Computed values

[PET-OMat-S (machine-learned potential)] Se7S [I4/mmm] (remark: doubtful: the cell and its end members may not have kept one structure): energy of mixing from S and Se in the Cmmm structure = 8.554 meV/atom